DFT results

[rev-vdW-DF2] CH2C(ads) on (Ni,Si)-terminated NiSi(111) (Si precoverage = 13.0 atoms/nm²), supercell area of 1.16 nm²: shortest C–Si bond length between adsorbate and surface = 1.82 Å, intra-adsorbate C–C bond length = 1.49 Å, adsorbate C–H bond length = 1.10 Å
[rev-vdW-DF2] CHCHCHCHCHC adsorbed on Si-terminated C49-TiSi2(021) (axes a < c < b): shortest C–Si bond length between adsorbate and surface = 1.85 Å, shortest C–Ti bond length between adsorbate and surface = 2.40 Å, maximum C-C bond length within the adsorbate = 1.52 Å
[rev-vdW-DF2] C2H2 on (110)-oriented tetragonal MoSi2 with a mixed Mo/Si terminating layer: shortest C–Si bond length between adsorbate and surface = 1.88 Å, shortest C–Mo bond length between adsorbate and surface = 2.29 Å, adsorbate C–H bond length = 1.10 Å, intra-adsorbate C–C bond length = 1.41 Å